First-principles data

At the PBEsol on HSE06 geometries level, Sb substituting for Zr in baddeleyite (zirconium(IV) oxide) (charge 0, spin 1/2, about C1 symmetry, nucleus: Zr with 7 O at 2.05 to 2.28 Å, 3.89 Å from the atom with the most spin) (remark: this charge is never the stable one; the isotropic part lacks core polarization) shows a b(⁹¹Zr) (axial hf coupling, A∥ = a + 2b) of -1.45 MHz.